formula & system & theory & remark & 2D stress along the metal-oxygen chain axis (positive if tensile) [N/m] & 2D stress along the halogen-bridged axis (positive if tensile) [N/m] \\
\hline
2D NbOBr$_2$ (monolayer, NbOI$_2$ prototype) & at +4% strain along the metal-oxygen chain axis with the other axis held, relaxed from a polar start & r²SCAN & not checked against measurements & 2.83 & 0.21 \\
2D NbOCl$_2$ (monolayer, NbOI$_2$ prototype) & biaxial strain: +4%, starting geometry for relaxation: polar & LDA & not checked against measurements & 3.95 & 2.81 \\